First-principles data

monoclinic La4Rh2In5 (space group P2/m)
functional: r2SCAN
states at the Fermi level per eV per atom of its element (La 5d): 0.59
states at the Fermi level per eV per atom of its element (La 4f): 0.087
states at the Fermi level per eV per atom of its element (Rh 4d): 0.28
states at the Fermi level per eV per atom of its element (In 5s): 0.047
states at the Fermi level per eV per atom of its element (In 5p): 0.51